DFT results

At the MACE-MPA-0 (machine-learned potential) level, MgB₂H₈ in P4₂nm (biaxially strained by +1% in the (100) plane, cell otherwise fixed) shows an energy relative to the unstrained cell of 0.402 meV/atom and a mean in-plane stress, positive in tension of 0.703 GPa.
At the PBEsol level, TiO₂ (titanium(IV) oxide) in P3₂21 (biaxially strained by +2.4% in the (0001) plane, cell otherwise fixed) (remark: doubtful: it includes the strain energy of another functional's geometry) shows an energy relative to the unstrained cell of 21.14 meV/atom.
According to PBE+D3(BJ), ZrHfS₄ in P3̄m1 (+3% equibiaxial strain in (0001)) has an energy relative to the unstrained cell of 18.59 meV/atom and a mean in-plane stress, positive in tension of 4.452 GPa.
At the SevenNet-l3i5 (machine-learned potential) level, InAg in Pm (-1.6% equibiaxial strain in (001)) shows an energy relative to the unstrained cell of 1.241 meV/atom and a mean in-plane stress, positive in tension of -0.575 GPa.